crystal, space group, functional, net magnetization [μ_B/atom]
Mn1 O6 Po1 Sr2, "P21/c, monoclinic", r2SCAN+U, 0.00